DFT results

1. Ga2SbSe (R-3m): DFT (PBEsol) density 6.543 g cm⁻³, nearest-neighbor distance averaged over all atoms 2.767 Å, cell parameter a 3.880 Å, length of lattice vector c 19.87 Å, ⟨d_NN⟩ (Ga site, 6-fold coordination) 2.786 Å
2. BaSn₂F₆ (Immm): r2SCAN meta-GGA density 5.120 g cm⁻³, nearest-neighbor distance averaged over all atoms 2.464 Å, cell parameter a 4.268 Å, unit cell dimension b 5.896 Å, length of lattice vector c 12.60 Å, ⟨d_NN⟩ (Sn site, 8-fold coordination) 2.543 Å
3. HfNbTiN3 (P312): r2SCAN meta-GGA density 9.105 g cm⁻³, nearest-neighbor distance averaged over all atoms 2.222 Å, cell parameter a 5.234 Å, length of lattice vector c 5.555 Å, ⟨d_NN⟩ (Ti site, 6-fold coordination) 2.222 Å
4. Pb₄GeS₃Se₂ (I4mm): HSE06 hybrid DFT density 7.114 g cm⁻³, nearest-neighbor distance averaged over all atoms 2.783 Å, cell parameter a 4.211 Å, length of lattice vector c 30.43 Å, ⟨d_NN⟩ (Ge site, 6-fold coordination) 2.969 Å